DFT results

With PBEsol, we obtain for BaMg$_3$S$_4$ (space group Pm-3m, no. 221) an atomic volume of 22.2 Å³/atom.